Computed values

Within DFT-PBE, a film, in (001) orientation, of LaC<sub>2</sub> (lanthanum dicarbide) (ca. 13 Å thick, outermost carbon exchanged for germanium) is found to have a mean distance to the nearest neighbour of 1.927 Å, a height between the outermost atoms of 12.75 Å and a distance from a replaced site to the nearest atom of the rest of the film of 1.905 Å.
Within DFT-PBEsol, the (10-10) surface of BaTl2 [P63/mmc] (9.1 Å film) is found to have a mean distance to the nearest neighbour of 3.292 Å, a distance between the film's outermost nuclei of 7.944 Å and a shortest distance between two atoms of 3.166 Å.
Within DFT-PBE, the (110) cubic indium(III) nitride surface (8.9 Å slab) is found to have a mean distance to the nearest neighbour of 2.143 Å, a distance between the film's outermost nuclei of 7.253 Å and a shortest distance between two atoms of 2.086 Å.
Within DFT-PBEsol, the (0001) surface of hcp Co [P63/mmc] (5.9 Å film) is found to have a mean distance to the nearest neighbour of 2.414 Å, a distance between the film's outermost nuclei of 3.910 Å and a shortest distance between two atoms of 2.414 Å.